Calculated properties

compound & symmetry & case & theory & theoretical band gap [eV] \\
\hline
CeAs5 & P21/m & at 4.5 GPa & DFT-PBEsol & 0.0 \\
tetragonal B2CSe & I-42d & constrained to the B2CS lattice & AM05 & 0.5 \\